{"compound": "tetragonal Nb4VRu", "space_group": "P4/mmm, #123", "system": "Pd_Ru, 1 in 4", "method": "r2SCAN+SOC", "density of states within about 0.4 eV of the Fermi level [states/eV per atom]": 0.945}
{"compound": "NiAs-type ScTe", "space_group": "P63/mmc", "method": "r2SCAN+SOC", "remark": "doubtful: it includes the strain energy of another functional's geometry", "energy of formation [eV per atom]": -1.35}
{"compound": "orthorhombic RbK2V3Cl18", "space_group": "Imm2, #44", "method": "r2SCAN", "remark": "doubtful: it includes the strain energy of another functional's geometry", "energy of mixing from KVCl6 and RbVCl6 in the F-43m structure [meV/atom]": -0.023}
{"compound": "Y5PdTe4", "system": "film, in (110) orientation,, about 13 Å thick (on the ordered crystal's own axes), with Se for the outermost Te", "method": "SG4", "work function [eV]": 2.99}
{"compound": "(001) orthorhombic Pd2In surface", "space_group": "Pnma, #62", "system": "12.4 Å film", "method": "PBEsol+DMFT", "largest lasting moment of a d shell in the paramagnet [μB]": 0.019, "largest instantaneous moment of a d shell [μB]": 0.665, "mass enhancement of the quasiparticles": 1.018}
{"compound": "FeCoTe4", "space_group": "P2/m", "system": "sheet, 1 layer", "method": "r2SCAN", "density of states within about 0.2 eV of the Fermi level [states/eV per atom]": 0.444, "largest spin moment on one atom [μB]": 2.367}
{"compound": "orthorhombic Ti3HfCN3", "space_group": "Amm2, #38", "method": "WC", "density of states within about 0.4 eV of the Fermi level [states/eV per atom]": 0.356}
{"compound": "tetragonal uranium(IV) oxysulfide (UOS)", "space_group": "P4/nmm, #129", "system": "(100) slab, 5.6 Å film", "method": "PBEsol", "remark": "doubtful", "density of states within about 0.2 eV of the Fermi level [states/eV per atom]": 1.975, "spin polarisation near the Fermi level [%]": 94.56}
{"compound": "rhombohedral Ta3Mo2", "space_group": "R-3m, #166", "method": "r2SCAN", "lattice constant a [Å]": 4.524, "lattice constant c [Å]": 14.32}
{"compound": "monoclinic Mg2PbGe3Sn2Se8", "space_group": "C2/m, #12", "method": "HSE06", "remark": "doubtful: it includes the strain energy of another functional's geometry", "energy of mixing from MgPb2SnSe4 and MgGe2SnSe4 in the Cmmm structure [meV/atom]": 1.581}
{"compound": "triclinic Ba2CaAl2As4", "space_group": "P-1, #2", "system": "Hg_Al, 1 in 8", "method": "r2SCAN", "substitution energy [eV]": 1.40}
{"compound": "rhombohedral Yb2PdIr3", "space_group": "R-3m, #166", "method": "SevenNet-l3i5 (machine-learned potential)", "shear modulus (Hill average) [GPa]": 51.41, "Young's modulus (Hill average) [GPa]": 139.7, "highest zone-centre vibration of the computed cell [cm⁻¹]": 248.4, "Poisson's ratio (Hill average)": 0.359, "longitudinal speed of sound in a polycrystal [km/s]": 3.851, "transverse speed of sound in a polycrystal [km/s]": 1.805}
{"compound": "CsScS2", "space_group": "R3m", "system": "(11-20) surface, 9.6 Å film", "method": "HSE06", "surface energy [J/m²]": 0.38}
{"compound": "monoclinic CdHg2S3", "space_group": "Cc, #9", "method": "r2SCAN", "density [g/cm³]": 6.510, "mean distance to the nearest neighbour [Å]": 2.555, "lattice constant a [Å]": 7.248, "lattice constant b [Å]": 12.55, "lattice constant c [Å]": 7.255, "β of the conventional cell [°]": 109.5}
{"compound": "Ca3Mg7Zn2", "space_group": "R-3m", "method": "LDA", "density of states within about 0.4 eV of the Fermi level [states/eV per atom]": 0.607}
{"compound": "Zr3Pt5", "space_group": "P4/mmm", "system": "Sc substituting for Zr (14-fold site), 1 in 12", "method": "PBEsol", "density of states within about 0.4 eV of the Fermi level [states/eV per atom]": 0.471}
{"compound": "rhombohedral GaAlSe3", "space_group": "R3c, #161", "method": "PBEsol", "energy of formation [eV per atom]": -0.62}
{"compound": "tetragonal TiTaCu", "space_group": "P4/nmm, #129", "system": "C_i^×, 24-atom cell", "method": "r2SCAN", "density of states within about 0.4 eV of the Fermi level [states/eV per atom]": 0.803}
{"compound": "monoclinic Hf8CN7", "space_group": "P2/m, #10", "system": "N_i^×, 32-atom cell", "method": "PBEsol", "density of states within about 0.4 eV of the Fermi level [states/eV per atom]": 0.220}
{"compound": "MgCd3Te2Se2", "space_group": "Cmm2", "method": "LDA", "volume [Å³ per atom]": 29.4}
{"compound": "orthorhombic CsAuZnTe2", "space_group": "Cmme, #67", "system": "Hg_Au, 12.5% Hg", "method": "r2SCAN50", "remark": "doubtful", "computed widest gap near the Fermi level [eV]": 2.849}
{"compound": "cubic Rb2ReBr6", "space_group": "Fm-3m, #225", "method": "r2SCAN", "remark": "not the ground state", "energy of formation [eV per atom]": -1.37}
{"compound": "orthorhombic ZrTa2MoGe2", "space_group": "Fmm2, #42", "method": "PBEsol+DMFT", "largest lasting moment of a d shell in the paramagnet [μB]": 0.162, "largest instantaneous moment of a d shell [μB]": 1.785, "mass enhancement of the quasiparticles": 1.056}
{"compound": "AcScO3", "space_group": "Imma", "system": "Zr substituting for Ac, 1 in 8", "method": "HSE06", "remark": "doubtful: differences from other cells or methods may come from unequal k-meshes, smearings or other settings", "largest spin moment on one atom [μB]": 0.488}